formula; system; method; result
second transition state in the aqueous oxidation of the Si-Si bond of SiH2(OH)-Si(SiH3)(GeH3)2 (a cluster model of SiGe) by H2O2; "3 further explicit waters, etchant at 1 mol/L, multistep oxidation; at this point: 2 H transfers"; ωB97M-V/SMD//B3LYP-D4; "Si-Si Wiberg bond order (bond to the leaving group) 0.85; intrinsic atomic orbital charge on the central Si 0.91 e; intrinsic atomic orbital charge on the leaving Si -0.16 e"
first transition state in the aqueous oxidation of the Si-Si bond of SiH(OH)-SiH2 in the ring SiH(OH)(SiH2)4 (a cluster model of amorphous silicon) by H2O2; "3 further explicit waters, etchant at 1 mol/L, multistep oxidation; at this point: Si-O forms and 3 H transfers"; ωB97M-V/SMD//B3LYP-D4; "Si-Si Wiberg bond order (bond to the leaving group) 0.92; intrinsic atomic orbital charge on the central Si 0.79 e; intrinsic atomic orbital charge on the leaving Si 0.15 e; Si-O Wiberg bond order (forming bond) 0.41"
transition state in the aqueous cleavage of the Si-Si bond of SiH(GeH3)(SiH3)-SiH3 (a cluster model of SiGe) by water; "3 further explicit waters, in pure water, direct path with no adduct; at this point: Si-O forms, Si-Si breaks and 4 H transfers"; ωB97M-V/SMD//B3LYP-D4; "Si-Si Wiberg bond order (bond to the leaving group) 0.08; intrinsic atomic orbital charge on the central Si 0.67 e; intrinsic atomic orbital charge on the leaving Si -0.22 e; Si-O Wiberg bond order (forming bond) 0.68"
the intermediate in the aqueous oxidation of the Si-Si bond of Si(OH)3-SiH3 (a cluster model of silicon) by peracetic acid with HF; "3 further explicit waters, etchant at 1 mol/L, its parts already together, multistep oxidation; at this point: adduct"; ωB97M-V/SMD//B3LYP-D4; "Si-Si Wiberg bond order (bond to the leaving group) 0.87; intrinsic atomic orbital charge on the central Si 1.53 e; intrinsic atomic orbital charge on the leaving Si 0.25 e"
second transition state in the aqueous cleavage of the Si-Si bond of Si(SiH3)F2-SiH3 (a cluster model of silicon) by water (helped by NH3); "3 further explicit waters, etchant at 1 mol/L, associative path; at this point: Si-Si breaks and H transfer"; ωB97M-V/SMD//B3LYP-D4; "Si-Si Wiberg bond order (bond to the leaving group) 0.17; intrinsic atomic orbital charge on the central Si 1.57 e; intrinsic atomic orbital charge on the leaving Si -0.26 e"
third transition state in the aqueous oxidation of the Si-Si bond of SiF3-SiH3 (a cluster model of silicon) by H2O2; "3 further explicit waters, etchant at 1 mol/L, multistep oxidation; at this point: Si-O forms, Si-Si breaks, O-O breaks and H transfer"; ωB97M-V/SMD//B3LYP-D4; "Si-Si Wiberg bond order (bond to the leaving group) 0.67; intrinsic atomic orbital charge on the central Si 1.75 e; intrinsic atomic orbital charge on the leaving Si 0.30 e"
transition state in the aqueous oxidation of the Si-Si bond of SiH2(SiH3)-SiH3 (a cluster model of silicon) by Br2; "3 further explicit waters, etchant at 1 mol/L, one-step oxidation; at this point: Si-Br forms, Si-O forms, Si-Si breaks and Br-Br breaks"; ωB97M-V/SMD//B3LYP-D4; "Si-Si Wiberg bond order (bond to the leaving group) 0.81; intrinsic atomic orbital charge on the central Si 0.18 e; intrinsic atomic orbital charge on the leaving Si 0.59 e; Si-Br Wiberg bond order (forming bond) 0.12"
first intermediate in the aqueous cleavage of the Si-Si bond of Si(OH)3-SiH3 (a cluster model of silicon) by NH2O⁻; "3 further explicit waters, etchant at 1 mol/L, associative path; at this point: adduct"; ωB97M-V/SMD//B3LYP-D4; "Si-Si Wiberg bond order (bond to the leaving group) 0.84; intrinsic atomic orbital charge on the central Si 1.53 e; intrinsic atomic orbital charge on the leaving Si 0.21 e"
second transition state in the aqueous oxidation of the Si-Si bond of Si(OH)-Si at a corner of a ten-atom cage cut from silicon and capped with H, as on a (111) face (a cluster model of silicon) by H2O2; "3 further explicit waters, etchant at 1 mol/L, multistep oxidation; at this point: H transfer"; ωB97M-V/SMD//B3LYP-D4; "Si-Si Wiberg bond order (bond to the leaving group) 0.74; intrinsic atomic orbital charge on the central Si 0.75 e; intrinsic atomic orbital charge on the leaving Si 0.01 e"
second transition state in the aqueous oxidation of the Si-Si bond of SiH(SiH3)(OH)-SiH3 (a cluster model of silicon) by HO2⁻; "3 further explicit waters, etchant at 1 mol/L, multistep oxidation; at this point: Si-O forms, Si-Si breaks, O-O breaks and H transfer"; ωB97M-V/SMD//B3LYP-D4; "Si-Si Wiberg bond order (bond to the leaving group) 0.66; intrinsic atomic orbital charge on the central Si 0.94 e; intrinsic atomic orbital charge on the leaving Si 0.23 e"
the second intermediate in the aqueous cleavage of the Si-Si bond of Si(OSiH3)3-SiH3 (a cluster model of silicon under its native oxide) by HF; "3 further explicit waters, etchant at 1 mol/L, associative path; at this point: with the bond broken and a new group on the center"; ωB97M-V/SMD//B3LYP-D4; "Si-Si Wiberg bond order (bond to the leaving group) 0.04; intrinsic atomic orbital charge on the central Si 1.99 e; intrinsic atomic orbital charge on the leaving Si -0.27 e; Si-F Wiberg bond order (new bond) 0.62"
first transition state in the aqueous oxidation of the Si-Si bond of Si(SiH3)(SnH3)(OH)-SiH3 (a cluster model of SiGeSn) by peracetic acid; "3 further explicit waters, etchant at 1 mol/L, multistep oxidation; at this point: Si-O forms and 2 H transfers"; ωB97M-V/SMD//B3LYP-D4; "Si-Si Wiberg bond order (bond to the leaving group) 0.93; intrinsic atomic orbital charge on the central Si 0.62 e; intrinsic atomic orbital charge on the leaving Si 0.34 e; Si-O Wiberg bond order (forming bond) 0.28"
first transition state in the aqueous cleavage of the Si-Si bond of Si(SiH3)2(OH)-SiH3 (a cluster model of silicon) by F⁻; "1 further explicit water, etchant at 1 mol/L, associative path; at this point: Si-F forms"; ωB97M-V/SMD//B3LYP-D4; "Si-Si Wiberg bond order (bond to the leaving group) 0.93; intrinsic atomic orbital charge on the central Si 0.67 e; intrinsic atomic orbital charge on the leaving Si 0.34 e; Si-F Wiberg bond order (forming bond) 0.20"
first transition state in the aqueous oxidation of the Si-Si bond of Si(GeH3)(SiH3)(OH)-SiH3 (a cluster model of SiGe) by HO2⁻; "3 further explicit waters, etchant at 1 mol/L, multistep oxidation; at this point: Si-O forms"; ωB97M-V/SMD//B3LYP-D4; "Si-Si Wiberg bond order (bond to the leaving group) 0.94; intrinsic atomic orbital charge on the central Si 0.64 e; intrinsic atomic orbital charge on the leaving Si 0.35 e; Si-O Wiberg bond order (forming bond) 0.16"
second transition state in the aqueous oxidation of the Si-Si bond of SiF3-Si(SiH3)3 (a cluster model of silicon) by peracetic acid; "3 further explicit waters, etchant at 1 mol/L, multistep oxidation; at this point: Si-O forms, Si-Si breaks, O-O breaks and H transfer"; ωB97M-V/SMD//B3LYP-D4; "Si-Si Wiberg bond order (bond to the leaving group) 0.67; intrinsic atomic orbital charge on the central Si 1.75 e; intrinsic atomic orbital charge on the leaving Si -0.21 e"
first transition state in the aqueous oxidation of the Si-Si bond of Si(SiH3)2(OH)-SiH3 (a cluster model of silicon) by H2O2; "6 further explicit waters, etchant at 1 mol/L, multistep oxidation; at this point: Si-O forms and 2 H transfers"; ωB97M-V/SMD//B3LYP-D4; "Si-Si Wiberg bond order (bond to the leaving group) 0.96; intrinsic atomic orbital charge on the central Si 0.52 e; intrinsic atomic orbital charge on the leaving Si 0.37 e; Si-O Wiberg bond order (forming bond) 0.10"
first transition state in the aqueous cleavage of the Si-Si bond of SiH(SiH3)2-SiH3 (a cluster model of silicon) by NH2O⁻; "3 further explicit waters, etchant at 1 mol/L, associative path; at this point: Si-O forms"; ωB97M-V/SMD//B3LYP-D4; "Si-Si Wiberg bond order (bond to the leaving group) 0.91; intrinsic atomic orbital charge on the central Si 0.14 e; intrinsic atomic orbital charge on the leaving Si 0.29 e; Si-O Wiberg bond order (forming bond) 0.14"
the first transition state in the aqueous cleavage of the Si-Si bond of SiH(OH)2-SiH3 (a cluster model of silicon) by OH⁻; "3 further explicit waters, etchant at 1 mol/L, associative path; at this point: Si-O forms and H transfer"; ωB97M-V/SMD//B3LYP-D4; "Si-Si Wiberg bond order (bond to the leaving group) 0.91; intrinsic atomic orbital charge on the central Si 1.22 e; intrinsic atomic orbital charge on the leaving Si 0.30 e; Si-O Wiberg bond order (forming bond) 0.16"
second transition state in the aqueous cleavage of the Si-Si bond of Si(OH)F2-SiH3 (a cluster model of silicon) by OH⁻; "3 further explicit waters, etchant at 1 mol/L, associative path; at this point: Si-Si breaks and H transfer"; ωB97M-V/SMD//B3LYP-D4; "Si-Si Wiberg bond order (bond to the leaving group) 0.24; intrinsic atomic orbital charge on the central Si 1.96 e; intrinsic atomic orbital charge on the leaving Si -0.24 e"
second transition state in the aqueous cleavage of the Si-Si bond of SiH(SiH3)2-SiH3 (a cluster model of silicon) by HF with acetic acid; "3 further explicit waters, etchant at 1 mol/L, its parts already together, associative path; at this point: Si-Si breaks and H transfer"; ωB97M-V/SMD//B3LYP-D4; "Si-Si Wiberg bond order (bond to the leaving group) 0.13; intrinsic atomic orbital charge on the central Si 0.64 e; intrinsic atomic orbital charge on the leaving Si -0.08 e"
first intermediate in the aqueous cleavage of the Si-Si bond of SiF-Si under the dimer of a nine-atom cage cut from Si(100) and capped with H (a cluster model of silicon) by HF2⁻; "3 further explicit waters, etchant at 1 mol/L, associative path; at this point: adduct"; ωB97M-V/SMD//B3LYP-D4; "Si-Si Wiberg bond order (bond to the leaving group) 0.92; intrinsic atomic orbital charge on the central Si 0.80 e; intrinsic atomic orbital charge on the leaving Si 0.17 e"
the second transition state in the aqueous cleavage of the Si-Si bond of Si(SiH3)2(OH)-SiH3 (a cluster model of silicon) by NH2O⁻; "3 further explicit waters, etchant at 1 mol/L, associative path; at this point: Si-Si breaks"; ωB97M-V/SMD//B3LYP-D4; "Si-Si Wiberg bond order (bond to the leaving group) 0.09; intrinsic atomic orbital charge on the central Si 1.01 e; intrinsic atomic orbital charge on the leaving Si -0.27 e"
second transition state in the aqueous oxidation of the Si-Si bond of Si(SiH3)(OH)2-SiH3 (a cluster model of silicon) by HO2⁻; "3 further explicit waters, etchant at 1 mol/L, multistep oxidation; at this point: Si-O forms, Si-Si breaks, O-O breaks and 3 H transfers"; ωB97M-V/SMD//B3LYP-D4; "Si-Si Wiberg bond order (bond to the leaving group) 0.67; intrinsic atomic orbital charge on the central Si 1.23 e; intrinsic atomic orbital charge on the leaving Si 0.21 e"
second transition state in the aqueous cleavage of the Si-Si bond of Si(SiH3)(OH)2-SiH3 (a cluster model of silicon) by NH2O⁻; "3 further explicit waters, etchant at 1 mol/L, associative path; at this point: Si-Si breaks"; ωB97M-V/SMD//B3LYP-D4; "Si-Si Wiberg bond order (bond to the leaving group) 0.26; intrinsic atomic orbital charge on the central Si 1.41 e; intrinsic atomic orbital charge on the leaving Si -0.22 e"
intermediate in the aqueous oxidation of the Si-Si bond of Si(SiH3)F2-SiH3 (a cluster model of silicon) by H2O2; "3 further explicit waters, etchant at 1 mol/L, multistep oxidation; at this point: adduct"; ωB97M-V/SMD//B3LYP-D4; "Si-Si Wiberg bond order (bond to the leaving group) 0.89; intrinsic atomic orbital charge on the central Si 1.16 e; intrinsic atomic orbital charge on the leaving Si 0.31 e; Si-O Wiberg bond order (new bond) 0.47"
third transition state in the aqueous cleavage of the Si-Si bond of Si(SiH3)F2-SiH3 (a cluster model of silicon) by water (helped by ethylenediamine); "3 further explicit waters, etchant at 1 mol/L, associative path; at this point: Si-Si breaks"; ωB97M-V/SMD//B3LYP-D4; "Si-Si Wiberg bond order (bond to the leaving group) 0.38; intrinsic atomic orbital charge on the central Si 1.47 e; intrinsic atomic orbital charge on the leaving Si -0.14 e"
fifth transition state in the aqueous oxidation of the Si-Si bond of SiF3-SiH3 (a cluster model of silicon) by HO2⁻; "3 further explicit waters, etchant at 1 mol/L, multistep oxidation; at this point: Si-O forms, Si-Si breaks, O-O breaks and H transfer"; ωB97M-V/SMD//B3LYP-D4; "Si-Si Wiberg bond order (bond to the leaving group) 0.63; intrinsic atomic orbital charge on the central Si 1.77 e; intrinsic atomic orbital charge on the leaving Si 0.30 e"
transition state in the aqueous oxidation of the Si-Si bond of SiH3-SiH3 (a cluster model of silicon) by H2O2 with HCl; "3 further explicit waters, etchant at 1 mol/L, its parts already together, one-step oxidation; at this point: 2 Si-O bonds form, Si-Si breaks, O-O breaks and H transfer"; ωB97M-V/SMD//B3LYP-D4; "Si-Si Wiberg bond order (bond to the leaving group) 0.77; intrinsic atomic orbital charge on the central Si 0.43 e; intrinsic atomic orbital charge on the leaving Si 0.54 e; Si-O Wiberg bond order (forming bond) 0.16"
first transition state in the aqueous cleavage of the Si-Si bond of Si(OH)3-SiH3 (a cluster model of silicon) by water (helped by F⁻); "3 further explicit waters, etchant at 1 mol/L, associative path; at this point: Si-O forms"; ωB97M-V/SMD//B3LYP-D4; "Si-Si Wiberg bond order (bond to the leaving group) 0.90; intrinsic atomic orbital charge on the central Si 1.53 e; intrinsic atomic orbital charge on the leaving Si 0.29 e; Si-O Wiberg bond order (forming bond) 0.21"
Si(OH)3–SiH2OH in an aqueous environment; pre-attack state, target bond denoted by the dash; ωB97M-V/SMD//B3LYP-D4; "Si-Si Wiberg bond order (bond to the leaving group) 0.88; intrinsic atomic orbital charge on the central Si 1.54 e; intrinsic atomic orbital charge on the leaving Si 0.78 e; HOMO energy -10.023 eV; LUMO energy (may be a diffuse state) 0.666 eV"
the first transition state in the aqueous cleavage of the Si-Si bond of Si(OH)-Si at a corner of a ten-atom cage cut from silicon and capped with H, as on a (111) face (a cluster model of silicon) by OH⁻; "3 further explicit waters, etchant at 1 mol/L, direct path with no adduct; at this point: Si-O forms, Si-Si breaks and H transfer"; ωB97M-V/SMD//B3LYP-D4; "Si-Si Wiberg bond order (bond to the leaving group) 0.85; intrinsic atomic orbital charge on the central Si 0.64 e; intrinsic atomic orbital charge on the leaving Si 0.10 e; Si-O Wiberg bond order (forming bond) 0.12"
intermediate in the aqueous oxidation of the Si-Si bond of SiH2(OH)-Si(OH)3 (a cluster model of silicon) by H2O2; "3 further explicit waters, etchant at 1 mol/L, multistep oxidation; at this point: adduct"; ωB97M-V/SMD//B3LYP-D4; "Si-Si Wiberg bond order (bond to the leaving group) 0.86; intrinsic atomic orbital charge on the central Si 0.80 e; intrinsic atomic orbital charge on the leaving Si 1.45 e"